{"formula": "La2Pd5P2", "sg": "P4/mmm, no. 123", "xc": "r²SCAN", "per-atom electron population of the occupied P(3p) states": 3.6, "barycentre of the filled part of the P 3p band referenced to the Fermi energy [eV]": -4.69}
{"formula": "Sr3Au6Ge2Si", "sg": "P-3m1", "xc": "r²SCAN", "atomic volume [Å³/atom]": 24.8}
{"formula": "CdIrF6", "sg": "R-3, no. 148", "xc": "r²SCAN", "avg. Bader charge (Cd) [e]": 1.57, "avg. Bader charge (Ir) [e]": 2.20, "avg. Bader charge (F) [e]": -0.63}
{"formula": "Na6TlSb4", "sg": "C2/c", "xc": "r2SCAN+rVV10", "ΔH_f [eV atom⁻¹]": -0.39}